Computed values

compound & space group & system & functional & remark & result & measured \\
\hline
tetragonal BaIn$_4$Ge$_2$ & P4$_2$/mnm & - & SOGGA & doubtful: it includes the strain energy of another functional's geometry & formation energy from the elements -0.22 eV atom⁻¹ & - \\
rhombohedral CuAu$_3$InSb & R3m & - & HSE06 & - & theoretical bandgap 0.00 eV & - \\
A15 Nb3Al & Pm-3n & - & r2SCAN & - & DOS near E$_F$ (about ±0.4 eV) 1.206 states/eV per atom & - \\
tetragonal Cs$_2$N$_3$Br & P4/mbm & - & HSE06 & - & theoretical direct gap E$_g$,dir 5.163 eV & - \\
ZrRh6Ge4 & P-6m2 & neutral C interstitial, 33-atom cell & PBEsol & - & DOS near E$_F$ (about ±0.4 eV) 0.447 states/eV per atom & - \\
orthorhombic Sn$_2$SiN$_4$ & Imma & - & PBEsol & - & bulk modulus B 205 GPa & - \\
Bi2S2Se & - & neutral Bi vacancy in a sheet, 35-atom cell & r2SCAN & - & theoretical maximum bandgap in the neighbourhood of the Fermi energy 1.591 eV; theoretical energy separation between the highest filled and lowest empty states 0.000 eV & - \\
rhombohedral InGaP$_2$ & R$\bar{3}$m & (11$\bar{2}$0) surface, t$_{film}$ = 9.9 Å & HISS+SOC & - & theoretical bandgap 1.42 eV & bulk InGaP2 (phase not stated): band gap 1.8 eV \\